First-principles data

According to MACE-MPA-0 (machine-learned potential), HfZr2SiO8 [Amm2, no. 38] has a cell volume per atom of 11.2 Å³/atom. According to DFT (PBEsol), an atomically thin sheet of TaIrTe4 (remark: doubtful: the k-points may have missed a band edge, or a crossing of bands) has a VBM depth below vacuum of 4.27 eV. At the DFT (r2SCAN) level, Ag2CuSn [P2_1/m, no. 11] (+3% (001) biaxial strain) shows a cell volume per atom of 17.6 Å³/atom. At the DFT (PBEsol) level, HfPd3 [R-3m, no. 166] shows a D(E) averaged from about 0.4 eV below to about 0.4 eV above EF of 0.203 states/eV per atom. According to GW (G₀W₀@PBE), ordered WS1.5Se0.5 [P3m1, no. 156] has a calculated Eg of 1.30 eV. At the DFT (PBEsol) level, PtCoAl4 [P4/mmm, no. 123] shows a min. optical phonon freq. at Γ (imag. as negative) of 109.7 cm^-1. At the MACE-MPA-0 (machine-learned potential) level, CuAu-ordered GaAs0.5Sb0.5 (-1.2% (001) biaxial strain) shows a min. optical phonon freq. at Γ (imag. as negative) of 63.20 cm^-1. According to DFT (PBEsol), ordered Ga0.8Al0.2N [R3m, no. 160] ([1-100]–[0001] shear strain: +2.25%) has a direction-averaged hole mass mh (harmonic mean) of 0.449 m0, a strain energy per atom of 1.633 meV/atom and a shear stress of 2.067 GPa. According to revPBE+D3, CdZn2Te3 [C2221] (+1.5% biaxial strain in the (100) plane) has a direction-averaged hole mass mh (harmonic mean) of 0.202 m0, a strain energy per atom of 1.803 meV/atom and an average in-plane normal stress (+ tensile, − compressive) of 0.628 GPa. According to DFT (PBE), HfMnNi2In [P4_2/mnm, no. 136] has a highest spin moment of any atom of 3.500 μ_B. At the DFT (PBE) level, an atomically thin sheet of ordered W0.5Mo0.5S2 (at the lattice parameters of WMoSe4) shows a VBM depth below vacuum of 5.57 eV. At the SevenNet-0+D3(BJ) (machine-learned potential) level, GaAlN2 [P3m1] (P3m1 order with 50% unlike pairs) shows a relative energy vs. the P3m1 ordering with 25% heteroatomic pairs of 1.000 meV/atom. According to revPBE+D3(BJ), Cs2AgBiCl6 [P4/mmm, no. 123] (remark: doubtful: it includes the strain energy of another functional's geometry) has a formation energy from the elements of -1.41 eV per atom. At the SevenNet-l3i5 (machine-learned potential) level, InGa5N6 [Cm, no. 8] ((001) biaxial strain, ε∥ = -1.5%, ε⊥ = 0) shows a strain energy per atom of 6.768 meV/atom and an average in-plane normal stress (+ tensile, − compressive) of -6.016 GPa. At the DFT (PBEsol) level, SnS2 [Fd-3m, no. 227] shows a cell volume per atom of 23.1 Å³/atom. According to WC, an atomically thin sheet of SnTiSe3Te (remark: doubtful: it includes the strain energy of another functional's geometry) has a formation energy from the elements of -0.60 eV per atom.